Computed values

| compound | space group | functional | remark | energy of mixing from ScIn3O6 and ScAl3O6 in the R3 structure [meV/atom] |
|---|---|---|---|---|
| ScAlIn2O6 | R3 | DFT-PBE | doubtful: it includes the strain energy of another functional's geometry | 30.98 |
| ordered ScAl₁.₅In₁.₅O₆ | R3, #146 | r²SCAN+rVV10 | doubtful: it includes the strain energy of another functional's geometry | 40.77 |